| crystal | symmetry | method | shear modulus (Hill average) [GPa] | Young's modulus (Hill average) [GPa] | elastic constant C11 [GPa] | elastic constant C12 [GPa] | elastic constant C13 [GPa] | elastic constant C33 [GPa] |
|---|---|---|---|---|---|---|---|---|
| ZnHgSTe | R3m, no. 160 | PET-OMat-S (machine-learned potential) | 19.09 | 50.21 | 75.65 | 31.85 | 26.07 | 87.42 |